First-principles data

- Ge vacancy near the interface of HfO2/SiO2 on Si0.75Ge0.25(001) pseudomorphically strained to Si, 4.5 Å into the Si0.75Ge0.25 from interface 4, the lower (001) face of Si0.75Ge0.25 against SiO2, at a site bonded to 1 Ge + 3 Si: hybrid DFT (HSE06) (remark: one site in one model; a nearby site is lower; a lower state of another sort isn't counted; not converged with the cell's size; this method missed its lab check; includes rebonding) ε_vert(-1→-2) − E_VBM(Si0.75Ge0.25) 0.85 eV, structural relaxation energy after vertical charging, q = -1 to q = -2 0.26 eV, ε_vert(-2→-1) − E_VBM(Si0.75Ge0.25) 0.32 eV, structural relaxation energy after vertical charging, q = -2 to q = -1 0.27 eV, ΔQ between the relaxed geometries of charge states -1 and -2 9.3 amu^½ Å